DFT results

Task: estimate the revPBE result for RuCo (R-3m).
Answer: density of states within about 0.4 eV of the Fermi level 1.380 states/eV per atom and largest spin moment on one atom 1.546 μB

Task: estimate the GGA-PBEsol result for ScMn2 (P63/mmc) (lattice fixed to that of TaMn2).
Answer: density of states within about 0.4 eV of the Fermi level 1.078 states/eV per atom

Q: What does revTPSS give for Zr3TiN2 (Amm2)?
A: The density of states within about 0.4 eV of the Fermi level is 0.516 states/eV per atom.

Task: estimate the MS2 result for Ag5CuSn6 (P-3m1).
Answer: density of states within about 0.4 eV of the Fermi level 0.341 states/eV per atom